First-principles data

Task: estimate the DFT (LDA) result for HgCu2SiS4 (I-42m, No. 121) (remark: doubtful: it includes the strain energy of another functional's geometry).
Answer: formation energy per atom -0.51 eV per atom

Task: estimate the SevenNet-0 (machine-learned potential) result for In4ScLa (P6/mmm, No. 191).
Answer: formation energy per atom -0.42 eV per atom